Computed values

compound; symmetry; system; functional; remark; result
ZrNi2Si; P63/mmc; -; MACE-MPA-0 (machine-learned potential); -; "stiffness matrix element C44 95.30 GPa; Poisson's ratio (Hill) 0.271; longitudinal sound velocity vl (polycrystalline) 6.534 km/s; speed of sound (shear waves, polycrystal) 3.664 km/s; θD from the mean sound velocity 503.7 K"
rock-salt MgSe; -; lutetium atom occupying a magnesium lattice site (Lu_Mg), 1 in 27; r2SCAN; -; "lattice parameter along the a axis 5.494 Å; mean distance between the dopant and its 6 nearest neighbours 2.777 Å; ΔV/V (per-atom volumes) 1.142 %"
SbPS3; Pmn21; -; PET-OMAD-S (machine-learned potential); doubtful: it includes the strain energy of another functional's geometry; E_mix (ref. Sb2S3 and P2S3, both Pnma) 48.86 meV/atom
tetragonal TaPd2; I4/mmm; -; optB88-vdW; -; calculated bandgap energy 0.00 eV